| crystal | space group | system | functional | result |
|---|---|---|---|---|
| trigonal GaAlAs2 | P3m1 | +3.6% equibiaxial strain in (0001), other strain components zero | r2SCAN meta-GGA | calculated band gap 0.93 eV |
| Nb2CN | P3m1 | - | DFT (PBE) | formation energy -0.39 eV/atom |